Simulation summary

| Crystal | Symmetry | System | Method | Calculated band gap [eV] |
|---|---|---|---|---|
| ordered In0.4Ga0.4Al0.2P | C2 | C2 configuration | DFT-HSE06 | 2.18 |